PBE run on cubic barium zirconate, Hf(Zr), substitution level 1/7 finished: lattice parameter along the a axis = 4.228 Å, average distance from the dopant site to its 6 nearest neighbors = 2.105 Å, volume change per atom = -0.223 %
LDA run on Sc2GaAlO6 (R3), neutral O vacancy (site 1 of 2), 40-atom cell finished: mean outward relaxation of the nearest neighbours around the defect = -0.069 Å, maximum host-atom displacement = 0.533 Å
r2SCAN run on rhombohedral ordered SnS0.5Se0.5 (R-3m, no. 166) (remark: doubtful: it includes the strain energy of another functional's geometry) finished: heat of formation = -0.39 eV/atom
BLYP run on monoclinic Ru2Cu3Al5 (C2/m, no. 12), (110)-oriented surface, 11.9 Å thick film finished: E_vac − EF = 3.93 eV